Calculated properties

ScIn3O6 (R3), neutral indium-site vacancy (site 1 of 3), calculated in a cell of 30 atoms by DFT-PBE -> mean outward shift of the defect site's first shell of neighbours 0.250 Å, largest shift of a host atom 0.319 Å
Y4Bi2NbSbO14 (C2/m) by SevenNet-l3i5+D3(BJ) (machine-learned potential) -> volume 14.0 Å³ per atom
beta-cesium chloride, neutral cesium-site vacancy, calculated in a cell of 32 atoms by RPBE (remark: doubtful: the moment doesn't fit the electron count, so bands are partly filled on this k-mesh) -> net spin moment of the cell 0.881 μB, largest spin moment on one atom 0.114 μB
(100) Ga2AlAs2Sb surface (Pmn21), t_film = 4.1 Å by DFT-PBEsol -> surface energy 0.55 J/m²